First-principles data

- clean Si0.75Ge0.25(001)-2×1, reaction PH3(g) → PH2* + H* (dissociative adsorption) at the two atoms of one dimer (bare Si and bare Si), 2.41 nm² cell: r2SCAN+rVV10 (remark: one random arrangement of the alloy) P-Si internuclear distance across the new bond in the optimized product structure 2.27 Å, H-Si internuclear distance across the new bond in the optimized product structure 1.49 Å
- (110)-oriented silicon terminated with one hydrogen per topmost surface atom, reaction Si-H* + PCl3 → Si-PCl2* + HCl, simulation cell cross-section 1.25 nm²: r2SCAN+rVV10 length of the P-Si bond created by the reaction, measured in the product 2.36 Å
- clean Si(001)-(2×1) with one As atom in the nearest equivalent top-layer site not bonded to the reaction site, reaction PH3(g) → PH2* + H* (dissociative adsorption) at the two atoms of one dimer (bare Si and bare Si), periodic surface cell, 2.36 nm²: r2SCAN+rVV10 P-Si internuclear distance across the new bond in the optimized product structure 2.27 Å, H-Si internuclear distance across the new bond in the optimized product structure 1.49 Å
- clean Si(001)-(2×1) with one Sn atom in the nearest equivalent top-layer site not bonded to the reaction site, reaction PH3(g) → PH2* + H* (dissociative adsorption) at the two atoms of one dimer (bare Si and bare Si), periodic surface cell, 2.36 nm²: r2SCAN+rVV10 P-Si internuclear distance across the new bond in the optimized product structure 2.27 Å, H-Si internuclear distance across the new bond in the optimized product structure 1.49 Å
- clean Si(001)-2x1, one subsurface Sb just under the site, reaction PH3(g) → PH2* + H* (dissociative adsorption) at the two atoms of one dimer (bare Si and bare Si), periodic surface cell, 2.36 nm²: r2SCAN+rVV10 P-Si internuclear distance across the new bond in the optimized product structure 2.27 Å, H-Si internuclear distance across the new bond in the optimized product structure 1.49 Å
- clean Si$_{0.25}$Ge$_{0.75}$(001)-(2×1) surface, pseudomorphically strained to Si (−3.0% strain), reaction PH3(g) → PH2* + H* (dissociative adsorption) at the two atoms of one dimer (bare Si and bare Si), periodic surface cell, 2.36 nm²: r2SCAN+rVV10 (remark: one random arrangement of the alloy) P-Si internuclear distance across the new bond in the optimized product structure 2.27 Å, H-Si internuclear distance across the new bond in the optimized product structure 1.49 Å